DFT results

HfZrSe2Te2, sheet, +3% uniaxial strain along a shortest lattice vector by DFT-PBE (remark: doubtful) -> electronic DOS in a window of about ±0.2 eV centered on the Fermi energy 0.106 states/eV per atom
Pb2CrReO6 (Fm-3m, No. 225) by DFT-PBEsol (remark: doubtful) -> electronic DOS in a window of about ±0.2 eV centered on the Fermi energy 0.232 states/eV per atom, spin polarization ratio near the Fermi energy -97.93 %, maximum spin magnetic moment on a single atom 2.295 μ_B
Ta2VC3 (I4/mmm, No. 139) by DFT-PBEsol -> electronic DOS in a window of about ±0.2 eV centered on the Fermi energy 0.397 states/eV per atom
Cd3SSe2 (P-3m1) by AM05 (remark: doubtful) -> electronic DOS in a window of about ±0.2 eV centered on the Fermi energy 0.280 states/eV per atom
rhombohedral Sb (R-3m), +2.25% shear strain between [0001] and [1-100] by DFT (LDA) (remark: doubtful: the k-mesh, or the interpolation on it, may be too coarse) -> electronic DOS in a window of about ±0.2 eV centered on the Fermi energy 0.081 states/eV per atom
In2GaSe3 (P-3m1, No. 164) by DFT-PBE -> electronic DOS in a window of about ±0.2 eV centered on the Fermi energy 0.387 states/eV per atom
D023 ZrAl3 (I4/mmm) by DFT-PBE -> electronic DOS in a window of about ±0.2 eV centered on the Fermi energy 0.271 states/eV per atom
Pb2BiTaO6 (P4/mmm) by DFT-PBE -> electronic DOS in a window of about ±0.2 eV centered on the Fermi energy 0.165 states/eV per atom
CoCrGe2 (P2_1, No. 4) by DFT-PBEsol -> electronic DOS in a window of about ±0.2 eV centered on the Fermi energy 0.765 states/eV per atom, spin polarization ratio near the Fermi energy -16.04 %, maximum spin magnetic moment on a single atom 0.716 μ_B
ordered ZrGe0.5Si1.5 (C2, No. 5) by DFT-r2SCAN -> electronic DOS in a window of about ±0.2 eV centered on the Fermi energy 0.309 states/eV per atom
Sn5Bi3 (R3m) by PBE+D3(BJ) -> electronic DOS in a window of about ±0.2 eV centered on the Fermi energy 0.510 states/eV per atom
Pd3Ir (C2/c, No. 15) by DFT (LDA) -> electronic DOS in a window of about ±0.2 eV centered on the Fermi energy 1.447 states/eV per atom
Si3CGe2 (Imm2), +3% biaxial strain in the (001) plane by DFT-PBEsol -> electronic DOS in a window of about ±0.2 eV centered on the Fermi energy 0.078 states/eV per atom, strain-induced change in total energy 15.87 meV atom⁻¹, mean biaxial stress (tension positive) 4.969 GPa
Na2InSn (P6_3/mmc, No. 194) by DFT-r2SCAN -> electronic DOS in a window of about ±0.2 eV centered on the Fermi energy 0.504 states/eV per atom
ThCr2B6 (Immm, No. 71) by r²SCAN+rVV10 -> electronic DOS in a window of about ±0.2 eV centered on the Fermi energy 0.320 states/eV per atom
Ga2AlPSb2 (P3m1), +0.75% biaxial strain in the (0001) plane by DFT-r2SCAN -> electronic DOS in a window of about ±0.2 eV centered on the Fermi energy 0.031 states/eV per atom, strain-induced change in total energy 1.148 meV atom⁻¹, mean biaxial stress (tension positive) 0.969 GPa